{"compound": "CaGa2Si2As2", "space_group": "R-3m", "method": "r²SCAN", "ρ [g/cm^3]": 4.15, "energy relative to competing phases [meV atom⁻¹]": 11, "cohesive energy (E_coh) [eV/atom]": 3.81}